Computed values

At the PBEsol level, RbNa2SbSeS3 in Cm (on the lattice of CsNa2SbSeS3) shows a minimum optical phonon frequency ω_min at the Γ point (imaginary modes negative) of 51.94 cm^-1, an ε∞ (isotropic average) of 4.075 and a long-wavelength index of refraction (isotropic average) of 2.019.
According to r²SCAN, ordered Ge0.25Sn0.625Si0.125 in Cmm2, orthorhombic has a minimum optical phonon frequency ω_min at the Γ point (imaginary modes negative) of 44.37 cm^-1.
At the optB88-vdW level, 3R-NbS2 shows a minimum optical phonon frequency ω_min at the Γ point (imaginary modes negative) of 207.4 cm^-1.
According to PBEsol, Cs3RbAs4H4 in P1 has a minimum optical phonon frequency ω_min at the Γ point (imaginary modes negative) of 34.92 cm^-1.
At the SevenNet-0 (machine-learned potential) level, Hf2Zr2O in P4/mmm shows a minimum optical phonon frequency ω_min at the Γ point (imaginary modes negative) of -51.49 cm^-1.
At the PBEsol level, MgCd2O3 in P-3m1 (+1.5% biaxial strain in the (0001) plane) shows a minimum optical phonon frequency ω_min at the Γ point (imaginary modes negative) of 93.10 cm^-1, an average lattice thermal conductivity at room temperature of 4.644 W/m-K, a phonon thermal conductivity κph in the plane normal to c at room temperature of 4.681 W/m-K, a lattice thermal conductivity parallel to c (300 K) of 4.571 W/m-K and a directionally averaged lattice thermal conductivity at room temperature without isotope scattering of 4.700 W/m-K.
According to PBEsol, AgTi6Te2 in P-62m, hexagonal has a minimum optical phonon frequency ω_min at the Γ point (imaginary modes negative) of 79.34 cm^-1, a phonon-limited basal-plane resistivity at room temperature of 311.1 micro-ohm cm, a ρph(300 K) along c of 30.18 micro-ohm cm, an electron-phonon coupling constant λ of 0.334 and an electronic mean free path at room temperature of 3.372 nm.
At the PBEsol level, GaBiF6 in R-3, rhombohedral (+1% (11-20) biaxial strain) shows a minimum optical phonon frequency ω_min at the Γ point (imaginary modes negative) of 94.59 cm^-1.
According to PBEsol, Zn5Mg3S7Se in P3m1, trigonal has a minimum optical phonon frequency ω_min at the Γ point (imaginary modes negative) of 25.09 cm^-1, an ε∞ (isotropic average) of 5.432, an average lattice thermal conductivity at room temperature of 10.30 W/m-K, a phonon thermal conductivity κph in the plane normal to c at room temperature of 12.51 W/m-K, a lattice thermal conductivity parallel to c (300 K) of 5.884 W/m-K and a directionally averaged lattice thermal conductivity at room temperature without isotope scattering of 10.71 W/m-K.
According to optB88-vdW, CsMg4P2As in P4/mmm has a minimum optical phonon frequency ω_min at the Γ point (imaginary modes negative) of 45.30 cm^-1.
According to PBEsol, Cd3ZnO4 in P-43m has a minimum optical phonon frequency ω_min at the Γ point (imaginary modes negative) of 72.79 cm^-1, an average lattice thermal conductivity at room temperature of 10.16 W/m-K and a directionally averaged lattice thermal conductivity at room temperature without isotope scattering of 10.51 W/m-K.
According to r²SCAN, CrPb2SbO6 in C2/m, monoclinic has a minimum optical phonon frequency ω_min at the Γ point (imaginary modes negative) of 24.80 cm^-1.
According to GFN1-xTB (tight binding), Mo2WNbSe8 in Pmm2, orthorhombic has a minimum optical phonon frequency ω_min at the Γ point (imaginary modes negative) of 15.75 cm^-1.
According to PBEsol, LaSi2NbO8 in I-4 has a minimum optical phonon frequency ω_min at the Γ point (imaginary modes negative) of 90.34 cm^-1, an ε∞ (isotropic average) of 5.086, an average lattice thermal conductivity at room temperature of 3.458 W/m-K, a phonon thermal conductivity κph in the plane normal to c at room temperature of 4.100 W/m-K, a lattice thermal conductivity parallel to c (300 K) of 2.173 W/m-K and a directionally averaged lattice thermal conductivity at room temperature without isotope scattering of 3.460 W/m-K.
At the HSE06 level, Ca2Ba2SiGeSe8 in Pm, monoclinic (constrained to the Ba2Ca2SiGeS8 lattice) shows a minimum optical phonon frequency ω_min at the Γ point (imaginary modes negative) of -47.60 cm^-1.
According to PET-OMAD-S (machine-learned potential), AuCa2N in R3m, rhombohedral has a minimum optical phonon frequency ω_min at the Γ point (imaginary modes negative) of 80.02 cm^-1.